DFT results

| compound | case | theory | remark | harmonic wavenumber [cm-1] |
|---|---|---|---|---|
| α-cristobalite SiO2(101) with 4.9 single silanols per nm² | gain peak (mostly the O-H stretch of weakly hydrogen-bonded OH bonded to Si; the lower in wavenumber of 2 such) in the infrared difference spectrum (after less before, reacting groups only, field normal to the surface, 20 cm-1 line width) of the step O-H* + HfCp2Me2 → O-Hf(C5H5)2Me* + CH4, 1.6 nm² cell | r2SCAN+rVV10 | such values missed their lab check in r2SCAN+rVV10; the product may have lower forms | 3635 |